DFT results

SevenNet-0+D3(BJ) (machine-learned potential) run on wolframite-type GaTaO4 (space group #13) finished: bulk modulus B0 = 194 GPa
MEAM (force field) run on rhombohedral Mn3Fe2Co2 (space group #160) finished: bulk modulus B0 = 168 GPa
DFT (PBEsol) run on orthorhombic TaNb5Ru6 (space group #71) finished: bulk modulus B0 = 257 GPa
DFT (PBEsol) run on Ti2V3Fe (space group R-3m) finished: bulk modulus B0 = 186 GPa
DFT (PBEsol) run on monoclinic Nb2W2Mo3 (space group #12) finished: bulk modulus B0 = 263 GPa
SevenNet-l3i5 (machine-learned potential) run on monoclinic CuIn2Se3Cl (space group #8) finished: bulk modulus B0 = 23 GPa
DFT (r2SCAN) run on trigonal LaAuPH (space group #156) finished: bulk modulus B0 = 87 GPa
PET-OMat-S (machine-learned potential) run on orthorhombic TiV3Ru2Si4 (space group #38) finished: bulk modulus B0 = 176 GPa